DFT results

[r²SCAN] monoclinic SrCaSc2N2O2 (space group Pm, monoclinic): calculated smallest direct gap = 2.462 eV
[PBEsol] orthorhombic ordered In0.75Ga0.25As (space group Pmm2, orthorhombic) (remark: without LO-TO splitting): highest-frequency Γ mode without LO–TO splitting = 241 cm⁻¹
[r²SCAN] orthorhombic SnHfSi2O8 (space group Cmmm, orthorhombic): bulk modulus B = 265 GPa
[DD-RSH-CAM] trigonal TiSi3C4 (space group P3m1, trigonal), P = 5 GPa: calculated band gap = 1.73 eV
[HSE06+BSE] tetragonal ScGe2NbO8 (space group I-4m2, tetragonal): binding energy of the first direct exciton = 0.780 eV, lowest bright exciton energy = 4.306 eV, refractive index at 589 nm including excitonic effects = 2.260
[N12-SX] tetragonal cesium potassium gold chloride (Cs2K2AuCl3) (space group P4/mmm, tetragonal): calculated band gap = 3.90 eV
[MACE-MPA-0 (machine-learned potential)] hexagonal Zr2OS (space group P63/mmc, hexagonal): modulus of rigidity (Hill average) = 38.75 GPa, Hill-averaged Young's modulus = 108.5 GPa, elastic modulus C11 = 231.0 GPa, elastic modulus C12 = 133.5 GPa, elastic modulus C13 = 175.9 GPa, elastic modulus C33 = 193.2 GPa
[HSE06] tetragonal tin mercury zinc sulfide (SnHg2ZnS4) (space group I-42m, tetragonal): calculated smallest direct gap = 2.170 eV
[AM05] trigonal strontium calcium phosphide (SrCa2P2) (space group P-3m1, trigonal): calculated band gap = 1.69 eV
[PBEsol] cubic intermetallic LaScZn2 (space group Fm-3m, cubic) (remark: without LO-TO splitting): highest-frequency Γ mode without LO–TO splitting = 169 cm⁻¹
[HSE06] tetragonal intermetallic TiIrAgAl6 (space group P4mm, tetragonal), lattice fixed to that of TiIrCuAl6: electronic DOS in a window of about ±0.2 eV centered on the Fermi energy = 0.300 states/eV per atom
[SevenNet-0 (machine-learned potential)] Sc2Ti3Ir (space group R-3m) (remark: doubtful: it relaxed to a cell whose proportions differ from the given one's by over 8%; without LO-TO splitting): highest-frequency Γ mode without LO–TO splitting = 212 cm⁻¹